## Cl adatom on Pd(100)
PBEsol results
shortest distance to an Pd atom at the most stable adsorption site: 2.46 Å
had at the global-minimum site (zero at the clean surface's outermost atom): 1.48 Å
Bader charge in the ground-state adsorption site: -0.34 e
unsigned Hirshfeld spin moment of the adatom in its ground-state adsorption site: 0.00 μ_B